| crystal | symmetry | case | functional | result |
|---|---|---|---|---|
| AlPt2Mg | I4/mmm, No. 139 | - | HSE06 | density of states within about 0.2 eV of the Fermi energy 0.186 states/eV per atom; ⟨vF⟩ 12.49 10⁵ m/s |
| KNa2VSe4 | - | (100) film, about 11 Å thick (on the ordered crystal's own axes), with Te for the outermost Se | r2SCAN | CBM depth below vacuum 4.77 eV |
| Pt4Pd2Mg2B | I4/mmm, No. 139 | - | r2SCAN | crystallographic density Dx 13.27 g/cm3; ⟨dNN⟩ 2.244 Å; lattice parameter along the a axis 5.657 Å; cell parameter along the c axis 8.231 Å; average nearest-neighbor distance for platinum atoms 2.068 Å; average nearest-neighbor distance for palladium atoms 2.102 Å |
| Li2OsCl6 | R-3 | sheet, 1 layer | TM | net magnetization 0.22 μB per atom |
| huntite-type Al3YB4O12 | - | Ga substituting for B (site 1 of 2), 1 in every 8 substituted | HSE06 | lattice parameter along the a axis 9.405 Å; cell parameter along the c axis 7.213 Å; average distance from the impurity site to the 3 nearest atoms 1.760 Å; relative change in volume per atom 2.604 % |
| AlInS3 | C2/m, No. 12 | 2D slab, 2 layers thick | rVV10 | CBM depth below vacuum 5.62 eV |
| NbTaV2O8 | Cmm2, No. 35 | neutral Nb-on-vanadium antisite (site 2 of 2), supercell of 24 atoms | HSE06 | total spin magnetic moment of the cell 8 Bohr magnetons; maximum local spin moment 2.371 Bohr magnetons |
| Hf2Zr2C3O | R-3m | - | optB88-vdW | density of states within about 0.4 eV of the Fermi energy 0.294 states/eV per atom |